DFT results

- initially bare Rh(100), after adsorbing 0.9 I per nm², reaction 1/2 I2(g) → I(surface), 1.15 nm² cell: r2SCAN+rVV10 (remark: this method missed its lab check; its electronic state is in doubt) mean differential reaction energy over the range from zero to this coverage -3.06 eV
- initially bare Cu2O(111), after replacing 7.3 O per nm² by 2 Cl each, reaction O(surface) + 2 HCl(g) → 2 Cl(surface) + H2O(g), 1.24 nm² cell: HSE06//r2SCAN+rVV10 (remark: not checked against measurements; a rebuilt layer, which a real surface needn't reach) mean differential reaction energy over the range from zero to this coverage -2.02 eV, mean ΔE_rxn from 4.8 nm⁻² up to this coverage -1.39 eV
- restructured form of adsorbate-free C54-TiSi2(001) after adsorbing 7.7 O per nm², reaction O(g) → O(surface), 1.57 nm² cell: r2SCAN+rVV10 (remark: not checked against measurements; a rebuilt layer, which a real surface needn't reach) mean differential reaction energy over the range from zero to this coverage -7.06 eV
- bare Ir(100) following oxygen adsorption, 3.4 × 10¹⁴ cm⁻² O added, reaction 1/2 O2(g) → O(surface), 1.18 nm² cell: r2SCAN+rVV10 (remark: this method missed its lab check) mean differential reaction energy over the range from zero to this coverage -2.19 eV, mean ΔE_rxn from 0.9 nm⁻² up to this coverage -2.22 eV
- initially bare NiSi(010), in the setting Pnma, whose b is the shortest axis, after adsorbing 14.2 O per nm², reaction 1/2 O2(g) → O(surface), 1.13 nm² cell: r2SCAN+rVV10 (remark: not checked against measurements; a rebuilt layer, which a real surface needn't reach; the starting surface has a lower form) mean differential reaction energy over the range from zero to this coverage -4.12 eV, mean ΔE_rxn from 10.6 nm⁻² up to this coverage -4.22 eV
- bare Al(100) following bromine adsorption, 9.4 × 10¹⁴ cm⁻² Br added, reaction 1/2 Br2(g) → Br(surface), 1.27 nm² cell: r2SCAN+rVV10 (remark: this method missed its lab check; a rebuilt layer, which a real surface needn't reach) mean differential reaction energy over the range from zero to this coverage -1.98 eV, mean ΔE_rxn from 6.3 nm⁻² up to this coverage -1.88 eV
- initially bare Mo(100), after adsorbing 2.5 H per nm², reaction 1/2 H2(g) → H(surface), 0.79 nm² cell: rev-vdW-DF2//r2SCAN+rVV10 (remark: r2SCAN+rVV10 missed its lab check; r2SCAN+rVV10's magnetism here may be an artefact) mean differential reaction energy over the range from zero to this coverage -0.74 eV, mean ΔE_rxn from 1.3 nm⁻² up to this coverage -0.75 eV
- hydroxylated MgO(111) with 6.6 of its 13.1 bridging OH groups per nm² replaced by F, reaction OH(surface) + 1/2 F2(g) → F(surface) + 1/2 O2(g) + 1/2 H2(g), 0.92 nm² cell: r2SCAN+rVV10 (remark: not checked against measurements) mean differential reaction energy over the range from zero to this coverage -1.16 eV
- β-phase Si3N4(10-10) with 4.5 NH2 and 4.5 NH per nm² and 6.0 HF per nm² adsorbed on it, reaction HF(g) → HF(surface, split or whole), 1.32 nm² cell: RPBE//r2SCAN+rVV10 (remark: not checked against measurements) mean differential reaction energy over the range from zero to this coverage -1.12 eV, mean ΔE_rxn from 4.5 nm⁻² up to this coverage -0.76 eV
- initially bare α-quartz SiO2(0001), closed by siloxane bridges, after replacing 3.5 O per nm² by S, reaction O(surface) + H2S(g) → S(surface) + H2O(g), 1.44 nm² cell: r2SCAN+rVV10 (remark: not checked against measurements) mean differential reaction energy over the range from zero to this coverage 1.43 eV, mean ΔE_rxn from 2.8 nm⁻² up to this coverage 1.28 eV
- Si(111), with one F on each top Si atom, after adsorbing 3.5 F per nm², reaction 1/2 F2(g) → F(surface), 1.15 nm² cell: r2SCAN+rVV10 (remark: this method missed its lab check on metals; a rebuilt layer, which a real surface needn't reach) mean differential reaction energy over the range from zero to this coverage -3.83 eV, mean ΔE_rxn from 1.7 nm⁻² up to this coverage -4.22 eV
- initially bare hexagonal La2O3(0001), after adsorbing 1.7 HF per nm², reaction HF(g) → HF(surface, split or whole), 1.20 nm² cell: RPBE//r2SCAN+rVV10 (remark: not checked against measurements; a rebuilt layer, which a real surface needn't reach) mean differential reaction energy over the range from zero to this coverage -1.32 eV, mean ΔE_rxn from 0.8 nm⁻² up to this coverage -1.42 eV